Calculated properties

Calculations on a Ga atom (neighbours O at 1.90, 1.90, 1.97 and 2.09 Å; H at 1.56 Å; nearest metal Ga at 2.92 Å; 1.56 Å from the defect) at interstitial H (charge -1; as H on metal; nearest metals Ga at 1.6 Å, Ga at 2.5 Å, Ga at 2.8 Å, Ga at 3.0 Å and Ga at 3.3 Å) in amorphous Ga-Zn oxide (Ga:Zn = 5:1) with r²SCAN (remark: such values missed their lab check; a learned potential made the glass; usually not the lowest form at this charge) yield a ⁷¹Ga QCC (C_Q) of -27.3 MHz and a quadrupolar asymmetry of 0.66.
Calculations on a Ga atom (bonded to 4 O at 1.82 to 1.89 Å) in low-density non-crystalline InGaZnO4 (mass density 5.53 g/cm³) (sample 7, generated by quenching, no defect introduced) with r2SCAN with semicore states (remark: such values missed their lab check; a learned potential made the glass) yield a ⁷¹Ga QCC (C_Q) of 15.0 MHz.
With HSE06 on r2SCAN geometries, we obtain for a Ga atom (bonded to 4 O and 1 H; to 4 O without the defect; 1.96 Å from the defect) at an O vacancy holding one H (charge -1; as H on metal; the missing O was bonded to 2 Ga and 1 Zn; nearest metals Zn at 1.9 Å, Ga at 2.0 Å, Ga at 2.7 Å, Ga at 3.2 Å and In at 3.4 Å) in non-crystalline In–Ga–Zn oxide with [In]:[Ga]:[Zn] = 1:3:2 (remark: such values missed their lab check; a learned potential made the glass; metals trap two of the electrons, and in HSE06 such forms are almost never as stable as charge +1) a ⁷¹Ga QCC (C_Q) of -19.4 MHz.
Calculations on a Ga atom (neighbours O at 1.82, 1.82 and 1.97 Å; H at 1.54 Å; nearest metal Ga at 2.91 Å; 1.54 Å from the defect) at an O vacancy holding two H (charge 0; as two H on metals; the missing O was bonded to 1 In and 2 Ga; nearest metals Ga at 1.9 Å, Ga at 2.0 Å, In at 2.2 Å, In at 3.5 Å and Ga at 3.7 Å) in amorphous In-Ga oxide (In:Ga = 1:1) with HSE06 on r2SCAN geometries (remark: such values missed their lab check; a learned potential made the glass) yield a ⁷¹Ga QCC (C_Q) of 31.9 MHz and a quadrupolar asymmetry of 0.19.
With LAK on r2SCAN geometries, we obtain for a Ga atom (bonded to 5 O at 1.87 to 2.04 Å) in non-crystalline In–Ga–Zn oxide with [In]:[Ga]:[Zn] = 1:1:4 (sample 3, generated by quenching, no defect introduced) (remark: such values missed their lab check; a learned potential made the glass) a ⁷¹Ga QCC (C_Q) of -13.1 MHz.
With r²SCAN, we obtain for a Ga atom (bonded to 4 O; to 5 O without the defect; 3.97 Å from the defect) at an O vacancy holding one H (charge +1; as H on metal; the missing O was bonded to 1 In, 2 Ga and 1 Zn; nearest metals Ga at 1.8 Å, Ga at 2.1 Å, In at 2.2 Å, Zn at 2.4 Å and Zn at 3.6 Å) in non-crystalline In–Ga–Zn oxide with [In]:[Ga]:[Zn] = 1:2:1 (remark: such values missed their lab check; a learned potential made the glass) a ⁷¹Ga QCC (C_Q) of -15.4 MHz and a quadrupolar asymmetry of 0.81.
Calculations on a Ga atom (bonded to 4 O; 2.30 Å from the defect) at an O vacancy (charge +2; the missing O was bonded to 1 In, 1 Ga and 1 Zn; nearest metals Zn at 2.2 Å, In at 2.2 Å, Ga at 2.3 Å, Zn at 3.3 Å and In at 3.4 Å) in non-crystalline In–Ga–Zn oxide with [In]:[Ga]:[Zn] = 4:2:3 with LAK on r2SCAN geometries (remark: such values missed their lab check; a learned potential made the glass) yield a ⁷¹Ga QCC (C_Q) of 24.4 MHz.
Calculations on a Ga atom (bonded to 4 O; 3.93 Å from the defect) at interstitial H (charge -1; as H on metal; nearest metals Zn at 1.7 Å, In at 2.0 Å, Ga at 2.7 Å, In at 3.2 Å and In at 3.3 Å) in non-crystalline In–Ga–Zn oxide with [In]:[Ga]:[Zn] = 2:1:1 with LAK on r2SCAN geometries (remark: such values missed their lab check; a learned potential made the glass; usually not the lowest form at this charge) yield a ⁷¹Ga QCC (C_Q) of -19.5 MHz.